Task: estimate the r2SCAN result for S substituting for Ni at the (111) twin boundary in MnP-type NiSi (0.88 solute atoms per nm²).
Answer: minimum S-Ni distance 2.23 Å, minimum S-Si distance 2.26 Å and segregation-induced normal expansion of the grain boundary, relative to the undecorated boundary 0.09 Å

Q: What does r²SCAN + one-dimensional multiphonon theory with HSE06 coupling give for Pt on Ga's site in InGaZnO4 (P2/m) (with its cations ordered, net spin 1 μB at charge 0 and 0 μB at charge -1) (remark: such values missed their lab check badly, and real capture can be far faster)?
A: The direct multiphonon electron capture cross-section at room temperature, charge state 0 is 1.8e-17 cm².

Task: estimate the PBE0-D3(BJ)//ωB97X-D3(BJ) result for the gas-phase dissociative ionization e⁻ + Si(OMe)3(O2CH) → Si(OMe)3⁺ + O2CH + 2 e⁻ (remark: not checked against measurements).
Answer: reaction threshold energy from thermochemistry at 0 K 11.38 eV

Task: estimate the PBE0-D3(BJ) result for the gas-phase reaction [La(OiPr)3]2 → 2 La(OiPr)3 (remark: not checked against measurements).
Answer: dissociation enthalpy ΔH at 298 K 219.9 kJ/mol and reaction entropy change at 298 K, 1 bar 239 J/(mol K)

Task: estimate the rev-vdW-DF2 result for the transfer of one chlorine atom from adsorbed MoO(OH)Cl2 to the Mo/N-terminated β-Mo2N(001) surface to leave adsorbed MoO(OH)Cl.
Answer: transition-state Mo–Cl bond length for the bond being broken 3.15 Å, absolute value of the transition-state imaginary frequency, frozen slab 95 cm^-1, q_Bader(ads) at the TS -1.48 e and zero-point energy contribution to the forward activation barrier -0.03 eV

Task: estimate the PBE0-D3(BJ) result for gaseous RhHBr2 (remark: a ground state's spin is unsure).
Answer: energy of the triplet relative to the singlet -11.9 kJ/mol

Task: estimate the ωB97M-V without VV10//ωB97X-D3(BJ) result for gaseous ZnEt2(NCMe) (name: (acetonitrile)diethylzinc) (remark: not checked against measurements).
Answer: electronic contribution to the mean static polarizability 16.2 Å³

Q: What does r²SCAN+rVV10//rev-vdW-DF2 give for the reaction Mo(CH3)Cl* → MoCl* + CH3* on Mo(321) (remark: the same calculation in rev-vdW-DF2 missed its lab check)?
A: The energy barrier for the surface reaction from the adsorbed initial state is 0.20 eV.